crystal & space group & case & functional & remark & formation enthalpy [eV] \\
\hline
AlTi$_{2}$O & P6$_{3}$/mmc & neutral titanium-on-aluminum antisite (Ti$_\text{Al}$), 32-atom supercell, referenced to the pure elements & SevenNet-0 (machine-learned potential) & - & 0.10 \\
ordered Mg$_{0.5}$Cd$_{0.5}$S$_{0.5}$Se$_{0.5}$ & P3m1 & neutral hydrogen interstitial defect (H$_\text{i}$), 48-atom supercell, referenced to the pure elements & PET-OMat-S (machine-learned potential) & - & 1.19 \\
SrMg2Ir4Si4 & I-42m & neutral Mg vacancy, 33-atom cell, from the pure elements & r²SCAN & doubtful: it includes the strain energy of another functional's geometry & 2.03 \\
Cs2Li2HfSe4 & C222 & neutral Hf interstitial, 36-atom cell, from the pure elements & TM & doubtful: it includes the strain energy of another functional's geometry & 2.13 \\
AlCrMnO$_{4}$ & Imma & neutral missing aluminum atom (v$_\text{Al}$), 28-atom supercell, referenced to the pure elements & r²SCAN+rVV10 & - & 8.52 \\
ordered In$_{0.25}$Al$_{0.75}$As$_{0.125}$Sb$_{0.875}$ & P3m1 & neutral antimony-on-indium antisite (Sb$_\text{In}$) (next to 3 As and 1 Sb), 48-atom supercell, referenced to the pure elements & HSE & doubtful: it includes the strain energy of another functional's geometry & 1.84 \\
AuSr$_{8}$As$_{5}$ & I-4 & neutral gold-on-arsenic antisite (Au$_\text{As}$) (site 1 of 2), 28-atom supercell, referenced to the pure elements & TM & doubtful: it includes the strain energy of another functional's geometry & 2.36 \\
La2CdZnAs2O2 & P-4m2 & neutral Zn vacancy, 32-atom cell, from the pure elements & r²SCAN & doubtful & 1.29 \\
Cu$_{5}$Au$_{3}$ & Cmmm & neutral copper-on-gold antisite (Cu$_\text{Au}$) (next to 4 Au and 8 Cu), Cu-rich limit, 32-atom supercell & HSE & doubtful: it includes the strain energy of another functional's geometry & -0.20 \\
PdCo$_{3}$ & P4/mmm & neutral boron interstitial defect (B$_\text{i}$), Pd-rich limit, 32-atom supercell & SevenNet-l3i5 (machine-learned potential) & - & -0.25 \\
GeSi3 & Pmmn & neutral Si vacancy (next to 2 Ge and 2 Si), 32-atom cell, Si-rich & r²SCAN & - & 3.62 \\
SnGe$_{8}$C & Cm & neutral missing germanium atom (v$_\text{Ge}$) (site 5 of 8), 30-atom supercell, referenced to the pure elements & HSE & doubtful: it includes the strain energy of another functional's geometry & 0.22 \\
Al$_{2}$La$_{6}$O & Fm-3m & neutral missing aluminum atom (v$_\text{Al}$), 36-atom supercell, referenced to the pure elements & GGA-PBEsol & doubtful & 2.46 \\
HgCd$_{6}$S$_{6}$Se & R3m & neutral missing sulfur atom (v$_\text{S}$) (site 1 of 6), 42-atom supercell, referenced to the pure elements & GGA-PBEsol & - & 1.71 \\
Sn$_{2}$TaS$_{4}$Se$_{2}$ & P1 & neutral missing tin atom (v$_\text{Sn}$) (next to 3 S and 3 Se), 36-atom supercell, referenced to the pure elements & PET-OMAD-S (machine-learned potential) & doubtful: it includes the strain energy of another functional's geometry & 2.67 \\
ZnCuNiY & R3m & neutral nickel-on-yttrium antisite (Ni$_\text{Y}$), 32-atom supercell, referenced to the pure elements & r²SCAN & - & 3.21 \\